Calculated properties

1. hexagonal La2O3 [P-3m1], Mn on La's site, net spin 2 μB at charge +2 and 3 μB at charge +1: DD-r2SCAN (remark: one charge is never the lowest (negative U); the host also self-traps holes; such barriers missed their lab check, and real ones can be far lower) nonradiative hole capture barrier in the Marcus approximation, charge state +1 before capture 0.01 eV
2. monoclinic HfO2 [P2_1/c], N substitutional on O (N_{O}), O sublattice position coordinated by 3 Hf atoms, mean separation 2.08 Å, total spin magnetization 1 μB (charge state +6), 0 μB (charge state +5), metastable state of the +5 defect: HISS (remark: it has rearranged away from the named sites; an unsure charge correction; other motions may carry the capture; such barriers missed their lab check, and real ones can be far lower) Eb (Marcus), electron capture, q = +6 1.86 eV
3. Si, Cr substitutional (Cr_{Si}), total magnetic moment 2 μB for q = 0 and 3 μB for q = -1: DFT-HSE06 (remark: may be a broken-symmetry spin state; such barriers missed their lab check, and real ones can be far lower) Eb (Marcus), electron capture, q = 0 0.02 eV, nonradiative hole capture barrier in the Marcus approximation, charge state -1 before capture 0.89 eV
4. m-ZrO2, S substitutional on O (S_{O}), O sublattice position coordinated by 3 Zr atoms, mean separation 2.09 Å, total spin magnetization 0 μB (charge state +6), 1 μB (charge state +5), metastable state of the +6 defect: DD-r2SCAN (remark: it has rearranged away from the named sites; one charge is never the lowest (negative U); an unsure charge correction; other motions may carry the capture; the carrier moves to other atoms on the way, and a lower barrier may exist; one vibration describes it poorly; such barriers missed their lab check, and real ones can be far lower) Eb (Marcus), electron capture, q = +6 0.06 eV
5. β-Si3N4 [P63/m], interstitial Si, net spin 0 μB at charge +2 and 1 μB at charge +1: DD-r2SCAN (remark: other motions may carry the capture; such barriers missed their lab check, and real ones can be far lower) nonradiative hole capture barrier in the Marcus approximation, charge state +1 before capture 1.22 eV
6. alpha-quartz SiO2 [P3221], interstitial Si, net spin 0 μB at charge +4 and 1 μB at charge +3, in a metastable form at charge +4: HISS (remark: one charge is never the lowest (negative U); an unsure charge correction; other motions may carry the capture; the carrier moves to other atoms on the way, and a lower barrier may exist; one vibration describes it poorly; such barriers missed their lab check, and real ones can be far lower) Eb (Marcus), electron capture, q = +4 1.01 eV
7. 4H-SiC [P63mc], interstitial Rh, net spin 2 μB at charge +1 and 1 μB at charge 0, in a metastable form at charge +1: HISS (remark: other motions may carry the capture; such barriers missed their lab check, and real ones can be far lower) Eb (Marcus), electron capture, q = +1 1.28 eV
8. ZnO, Pd substitutional on Zn (Pd_{Zn}), total magnetic moment 2 μB for q = 0 and 1 μB for q = -1: DFT-HSE06 (remark: from an extrapolated curve; such barriers missed their lab check, and real ones can be far lower) Eb (Marcus), electron capture, q = 0 0.22 eV, nonradiative hole capture barrier in the Marcus approximation, charge state -1 before capture 0.45 eV
9. α-Al2O3, Fe substitutional on Al (Fe_{Al}), total magnetic moment 5 μB for q = 0 and 4 μB for q = -1: DFT-HSE06 (remark: such barriers missed their lab check, and real ones can be far lower) Eb (Marcus), electron capture, q = 0 1.71 eV, classical hole-capture energy barrier from the crossing of the configuration-coordinate curves, initial charge -1 2.29 eV, nonradiative hole capture barrier in the Marcus approximation, charge state -1 before capture 2.12 eV
10. GaAs, Ru substitutional on Ga (Ru_{Ga}), total magnetic moment 0 μB for q = +1 and 1 μB for q = 0: HISS (remark: such barriers missed their lab check, and real ones can be far lower) Eb (Marcus), electron capture, q = +1 1.06 eV, classical hole-capture energy barrier from the crossing of the configuration-coordinate curves, initial charge 0 0.29 eV, nonradiative hole capture barrier in the Marcus approximation, charge state 0 before capture 0.23 eV
11. zinc-blende Si0.5Ge0.5 [F-43m], Rh substitutional on Si (Rh_{Si}), atomically ordered alloy, net magnetization 1 μB/cell (q = 0), 0 μB/cell (q = -1): DFT-HSE06 (remark: the same atoms are lower as another defect; such barriers missed their lab check, and real ones can be far lower) Eb (Marcus), electron capture, q = 0 0.02 eV, nonradiative hole capture barrier in the Marcus approximation, charge state -1 before capture 0.41 eV
12. AlN, Y–vacancy defect pair (Y_{Al}–V_{Al}), N↑ − N↓ equivalent to 2 μB at q = -1 and 1 μB at q = -2, higher-lying local minimum at q = -1: HISS (remark: such barriers missed their lab check, and real ones can be far lower) nonradiative hole capture barrier in the Marcus approximation, charge state -2 before capture 0.88 eV
13. InGaZnO4 [P2/m], N substitutional on O (N_{O}), cation-ordered structure, O site coordinated by 2 Ga + 2 Zn, average distance 1.99 Å, total magnetic moment 2 μB for q = +1 and 1 μB for q = 0, metastable configuration for q = 0: DFT-r2SCAN (remark: one charge is never the lowest (negative U); from an extrapolated curve; such barriers missed their lab check, and real ones can be far lower) Eb (Marcus), electron capture, q = +1 0.51 eV, classical hole-capture energy barrier from the crossing of the configuration-coordinate curves, initial charge 0 0.07 eV, nonradiative hole capture barrier in the Marcus approximation, charge state 0 before capture 0.07 eV
14. Ge, Ir substitutional (Ir_{Ge}), total magnetic moment 1 μB for q = 0 and 0 μB for q = -1: HISS (remark: the spin is unsure; such barriers missed their lab check, and real ones can be far lower) Eb (Marcus), electron capture, q = 0 0.07 eV, nonradiative hole capture barrier in the Marcus approximation, charge state -1 before capture 0.24 eV
15. β-Ga2O3 [C2/m], N substitutional on O (N_{O}), 3-coordinate O site, mean O–Ga bond length 1.87 Å, spin-only moments 0 μB (charge +1) and 1 μB (charge 0): DFT-HSE06 (remark: a lower electronic state was found; from an extrapolated curve; such barriers missed their lab check, and real ones can be far lower) Eb (Marcus), electron capture, q = +1 0.03 eV
16. zinc-blende InP [F-43m], vacancy of P, net spin 1 μB at charge +2 and 0 μB at charge +1: DD-r2SCAN (remark: one charge is never the lowest (negative U); one vibration describes it poorly; from an extrapolated curve; such barriers missed their lab check, and real ones can be far lower) nonradiative hole capture barrier in the Marcus approximation, charge state +1 before capture 0.12 eV
17. GaN, Si substitutional on N (Si_{N}), total magnetic moment 0 μB for q = +5 and 1 μB for q = +4: DFT-r2SCAN (remark: it has rearranged away from the named sites; one charge is never the lowest (negative U); the same atoms are lower as another defect; an unsure charge correction; the carrier changes its orbital on the way; such barriers missed their lab check, and real ones can be far lower) Eb (Marcus), electron capture, q = +5 0.64 eV, classical hole-capture energy barrier from the crossing of the configuration-coordinate curves, initial charge +4 0.17 eV, nonradiative hole capture barrier in the Marcus approximation, charge state +4 before capture 0.16 eV
18. bixbyite In2O3, Li substitutional on In (Li_{In}), 6-coordinate In site, mean In–O bond length 2.19 Å, spin-only moments 1 μB (charge -1) and 0 μB (charge -2): DD-r2SCAN (remark: one charge is never the lowest (negative U); the host also self-traps holes; such barriers missed their lab check, and real ones can be far lower) nonradiative hole capture barrier in the Marcus approximation, charge state -2 before capture 0.12 eV